DFT results

compound; symmetry; system; functional; result
YCu3AsP; P3m1; 1 + 1 superlattice; r²SCAN; density of states within about 0.4 eV of the Fermi level 0.085 states/eV per atom
NbSiC2; Pmc2_1; -; GGA-PBEsol; energy of formation 0.08 eV/atom